DFT results

4H-SiC (P6_3mc, no. 186), P_Si-V_Si associate, polytype: 4H, defect charge: 0, total spin: 3/2, sites: hexagonal Si and quasi-cubic Si, approx. defect point group: Cs
functional: DD-PBE0 on HSE06 geometries
remark: such values missed their lab check; not corrected for spin contamination; values under 150 MHz may be the supercell's
spin-spin dipolar zero-field splitting parameter D: 476 MHz
unsigned ZFS E value (electron spin dipolar term only): 9 MHz